Computed values

HSE06 on r2SCAN geometries run on amorphous phase of InGaZnO₄ (3 K/ps quench), O vacancy (charge +1; the missing O was bonded to 2 In and 1 Ga; nearest metals In at 2.0 Å, Ga at 2.0 Å, In at 2.1 Å, Ga at 3.3 Å and Zn at 3.5 Å) (remark: not checked against measurements; a learned potential made the glass; it may ionize in a larger cell; this form is never the stable one in HSE06) finished: root-mean-square width of the entire electron spin resonance spectrum arising from indium, gallium and hydrogen hyperfine interactions = 388.2 mT, RMS field spread σB of the whole In, Ga and H EPR hyperfine pattern about its center of gravity (largest single-nucleus contribution excluded) = 93.7 mT, normalized participation ratio of the spin density (~170-atom cell) = 0.047